monoclinic Ru3Te5Se in Cm by DFT (PBE) → crystal density 7.993 g/cm³, ⟨d_NN⟩ 2.602 Å, lattice constant a 19.64 Å, lattice parameter b 4.044 Å, c-axis lattice parameter 5.362 Å, lattice angle β of the conventional cell 95.52 degrees
zinc-blende GaN by DFT (PBEsol) → crystal density 6.104 g/cm³, ⟨d_NN⟩ 1.948 Å, lattice constant a 4.500 Å, average N-site bond length (4 nearest neighbors) 1.948 Å [lab value: density = 6.095 g/cm³ (zincblende), a = 4.5 Å (zincblende, 298 K)]
tetragonal SrCl2 in P4_2/mnm by r2SCAN meta-GGA (remark: doubtful: two programs disagree under PBEsol) → crystal density 2.612 g/cm³, lattice constant a 6.708 Å [lab value: SrCl2 (Fm-3m): density = 3.05 g/cm³ (given as specific gravity)]
Cd2Zn2Se2TeS in P3m1 by DFT (PBEsol) → crystal density 5.446 g/cm³, ⟨d_NN⟩ 2.489 Å, lattice constant a 4.147 Å, c-axis lattice parameter 13.78 Å, average Cd-site bond length (4 nearest neighbors) 2.628 Å
tetragonal AlGa2Sb3 in I-4m2 by DFT (PBEsol) (remark: doubtful) → crystal density 5.105 g/cm³
YAH (AlYO3) by DFT (PBEsol) → crystal density 4.665 g/cm³, ⟨d_NN⟩ 1.931 Å, lattice constant a 3.444 Å, c-axis lattice parameter 11.36 Å, d_min(Al–any atom) 1.809 Å [lab value: a = 3.68, c = 10.52 Å ((1,0)-type); AlYO3 (perovskite, Pnma): density = 5.35 g/cm³ (from unit-cell volume)]
tetragonal DyAgO2 in I4_1/amd by DFT (PBE) → crystal density 8.469 g/cm³, ⟨d_NN⟩ 2.334 Å, lattice constant a 4.572 Å, c-axis lattice parameter 11.34 Å, average Dy-site bond length (6 nearest neighbors) 2.338 Å
monoclinic ScSbTe3 in Cc by DFT (PBE) → crystal density 5.176 g/cm³, ⟨d_NN⟩ 2.913 Å, lattice constant a 14.47 Å, lattice parameter b 7.106 Å, c-axis lattice parameter 7.714 Å, lattice angle β of the conventional cell 117.2 degrees
orthorhombic CuNiSi2 in Pmn2_1 by DFT (PBEsol) → crystal density 5.886 g/cm³, ⟨d_NN⟩ 2.312 Å, lattice constant a 3.470 Å, lattice parameter b 5.084 Å, c-axis lattice parameter 5.706 Å, average Ni-site bond length (10 nearest neighbors) 2.507 Å
zinc-blende ScN by DFT (PBEsol) → crystal density 3.437 g/cm³, ⟨d_NN⟩ 2.099 Å, lattice constant a 4.848 Å, d_min(Sc–any atom) 2.099 Å [lab value: ScN (cubic, Fm-3m): density = 4.21 g/cm³ (theoretical density)]
MnCoNi2B2 in Fmm2 by DFT (PBE) → crystal density 7.834 g/cm³, ⟨d_NN⟩ 2.133 Å, lattice constant a 4.201 Å, lattice parameter b 7.256 Å, c-axis lattice parameter 7.034 Å, average Mn-site bond length (15 nearest neighbors) 2.487 Å
trigonal SnZrS3Se in P3m1 by PBE+D3(BJ) → crystal density 4.692 g/cm³, ⟨d_NN⟩ 2.591 Å, lattice constant a 3.678 Å, c-axis lattice parameter 11.63 Å, average Zr-site bond length (6 nearest neighbors) 2.620 Å